r2SCAN+U gives orthorhombic Ba2YCu2CoO7 in Pmmm a formation energy of -2.17 eV per atom.

DFT (r2SCAN) predicts that tetragonal Nb3Pd2Cu in P4/mmm has a formation energy of -0.17 eV per atom.

r2SCAN+rVV10 predicts that rhombohedral Bi2Sn3Te6 in R3m has a formation energy of -0.25 eV per atom.

DFT (r2SCAN) gives orthorhombic LaAgGaAl2 in Imm2 a formation energy of -0.52 eV per atom.

DFT (r2SCAN) predicts that Li4Y3NpSe8 in R-3m has a formation energy of -1.91 eV per atom.

r2SCAN+rVV10 predicts that tetragonal Tl4TeCl2 in I-42d has a formation energy of -0.81 eV per atom.

DFT (r2SCAN) gives tetragonal ordered LiGa0.5Al0.5S2 in I-4 a formation energy of -1.33 eV per atom.

DFT (r2SCAN) gives IrPt4Zn5 in P4/mmm a formation energy of -0.53 eV per atom.

r2SCAN+rVV10 predicts that SrRhBi in P21/c has a formation energy of -0.62 eV per atom.

DFT (r2SCAN) gives YSbO4 in P-1 a formation energy of -2.63 eV per atom.

DFT (r2SCAN) gives LuNiGa4 in Cmcm a formation energy of -0.52 eV per atom.

DFT (r2SCAN) predicts that ZrNb2Ge2 in P4/mbm has a formation energy of -0.63 eV per atom.

DFT (r2SCAN) gives ScZr3Sn2C2 in P3m1 a formation energy of -0.86 eV per atom.

DFT (r2SCAN) gives monoclinic Ba2Zn3Si4 in C2/m a formation energy of -0.34 eV per atom.

DFT (r2SCAN) predicts that orthorhombic YScNi2Al in Imm2 has a formation energy of -0.54 eV per atom.

r2SCAN+U predicts that MgMoF5 in C2/c has a formation energy of -3.18 eV per atom.

DFT (r2SCAN) predicts that cubic Mg11Ir2 in I-43m has a formation energy of -0.24 eV per atom.

DFT (r2SCAN) predicts that Hf2TaPt9 in P4/mmm has a formation energy of -0.95 eV per atom.

DFT (r2SCAN) predicts that orthorhombic ZrNbFe in Amm2 has a formation energy of -0.01 eV per atom.

r2SCAN+U gives InGaTiF6 in C2 a formation energy of -2.78 eV per atom.

r2SCAN+rVV10 gives orthorhombic FeTa4Te4 in Pbam a formation energy of -0.38 eV per atom.

DFT (r2SCAN) predicts that orthorhombic CaCu2S2 in Pnma has a formation energy of -1.06 eV per atom.

r2SCAN+U+rVV10 predicts that trigonal Tl6MnI8 in P-31m has a formation energy of -0.70 eV per atom.

r2SCAN+rVV10 gives monoclinic Ba5VN5 in C2/m a formation energy of -1.03 eV per atom.

r2SCAN+U predicts that monoclinic CrO(PO4) in Cc has a formation energy of -2.08 eV per atom.

DFT (r2SCAN) gives monoclinic Pb4ZnTiNb2O12 in Pm a formation energy of -2.21 eV per atom.

DFT (r2SCAN) gives CsCo2Se2 in I4/mmm a formation energy of -0.61 eV per atom.

r2SCAN+U gives triclinic Cs2NiPu3O12 in P-1 a formation energy of -2.26 eV per atom.

DFT (r2SCAN) gives tetragonal La2MgAu4Si3 in P-4m2 a formation energy of -0.72 eV per atom.

r2SCAN+rVV10 gives monoclinic Rb2TbDyS4 in P2/m a formation energy of -2.18 eV per atom.

DFT (r2SCAN) predicts that TiTa4Nb5 in P4/mmm has a formation energy of 0.02 eV per atom.

r2SCAN+rVV10 predicts that CdGa2I2Br2 in C2/m has a formation energy of -0.57 eV per atom.